Calculated properties

Compound; Symmetry; System; Functional; Remark; Result
TiRh5; No. 65; (100) surface, slab thickness = 3.8 Å; r2SCAN+D3(BJ); -; work function 4.77 eV
Rh4InSe8; No. 216; (001) surface, slab thickness = 15.8 Å; HSE06; doubtful: it includes the strain energy of another functional's geometry; surface energy 0.32 J/m2
Mg2Ru2P; No. 127; (100) surface, slab thickness = 6.0 Å; HSE06; doubtful; density of states within about 0.2 eV of the Fermi level 0.237 states/eV per atom
Na2AlGaP2H2; No. 8; -; PET-MAD-S 1.6+D3(BJ) (machine-learned potential); -; "shear modulus (Hill average) 31.55 GPa; Young's modulus (Hill average) 76.21 GPa; highest zone-centre vibration of the computed cell 1652 cm⁻¹; energy of mixing from NaAlPH and NaGaPH in the P63mc structure 1.617 meV/atom; Poisson's ratio (Hill average) 0.208; longitudinal speed of sound in a polycrystal 5.790 km/s"